r2SCAN+D3(BJ) run on In5GaSe4S2 (P3m1), neutral vacant indium site (Va(In)) (site 3 of 5), 36-atom cell, from the pure elements finished: formation enthalpy = 2.9 eV
DFT-PBEsol run on CdSnO3(010) surface (P21/m), 6.5 Å film finished: surface energy = 1.1 J/m^2
DFT-r2SCAN run on La5Sn2O12 (C2/m), neutral vacant tin site (Va(Sn)), 38-atom cell, from the pure elements (remark: doubtful: it includes the strain energy of another functional's geometry) finished: formation enthalpy = 10.5 eV
MN15-L run on LiHfPtAl (F-43m), neutral vacant lithium site (Va(Li)), 32-atom cell finished: computed maximum gap around the Fermi energy = 1.173 eV, computed HOMO-LUMO gap = 0.000 eV
DFT-PBEsol run on CsAcSSe(11-20) surface (R3m), 4.5 Å film finished: computed band gap = 2.5 eV
HSE03 run on Ti5TaAl2C4 (P-3m1), neutral vacant titanium site (Va(Ti)) (site 3 of 3), 48-atom cell finished: electronic DOS in a window of about ±0.4 eV centered on the Fermi energy = 0.305 states/eV per atom
rev-vdW-DF2 run on Na3Ag2AuC6 (C2/m) (remark: doubtful: it includes the strain energy of another functional's geometry) finished: energy of mixing ΔE_mix (reference states: NaAgC2 and NaAuC2, both in space group P4/mmm) = -2.257 meV per atom
M06-SX run on calcium titanate-type MgAl2O4, tellurium at the magnesium position (Te(Mg)), 1 in 6 finished: computed maximum gap around the Fermi energy = 3.835 eV, computed HOMO-LUMO gap = 3.835 eV
r2SCAN+D3(BJ) run on B5P2As2Sb (Imm2), gallium at the boron position (Ga(B)) (next to 2 As and 2 Sb), 1 in 25 finished: ΔE_sub = 1.3 eV
DFT-r2SCAN run on Ta5Sn, film, in (010) orientation,, about 14 Å thick ({110} on the underlying cubic axes), with W for the outermost Ta finished: workfunction = 5.0 eV
PBEsol+D3 run on MgCu2Se2(11-20) surface (R-3m), 7.8 Å film finished: surface energy = 0.9 J/m^2
HSE06+D3 run on AuAlS2 (Ibam) finished: computed band gap = 2.3 eV
rev-vdW-DF2 run on RuIr2Co (I-4m2) finished: electronic DOS in a window of about ±0.4 eV centered on the Fermi energy = 1.266 states/eV per atom
HISS run on V2AgO6(110) surface (P-1), 9.9 Å film finished: highest spin magnetic moment among all atomic sites = 0.609 μB
DFT-HSE06 run on ordered Al0.8Ga0.2P0.6As0.4(010) surface (Cm), 5.9 Å film finished: computed smallest valence-to-conduction band gap at the same k-point = 1.226 eV
DFT-PBEsol run on BaCaSn (Pnma) finished: volume = 37 Å³/atom